Simulation summary

r2SCAN+SOC predicts that KPdPaTe3 (space group Cmcm) has a hole-band spin splitting of 0.00 meV, a spin-splitting parameter α of the valence band of 0.00 eV Å, a conduction-electron spin splitting of 0.00 meV and a SOC-induced spin-splitting parameter α (conduction band) of 0.00 eV Å.
r²SCAN gives Ru4AlSi3 (space group I4/mmm) an abs(CQ) for Al of 0.460 MHz and a highest-frequency Al NQR line of 0.138 MHz.